- rutile SnO2 (P42/mnm), Zn on Sn's site, charge 0, spin 1, about C2v symmetry, nucleus: Sn with 6 O at 2.05 to 2.08 Å, 4.8 Å from the atom with the most spin, mean of 4 alike: HSE06 hybrid DFT (remark: a lower, rearranged state exists; the isotropic part lacks core polarization) smallest-magnitude principal value of the ¹¹⁹Sn hyperfine tensor 5.40 MHz, intermediate-magnitude principal component of the tin-119 hyperfine interaction 6.61 MHz, principal ¹¹⁹Sn hyperfine coupling constant of largest magnitude 6.68 MHz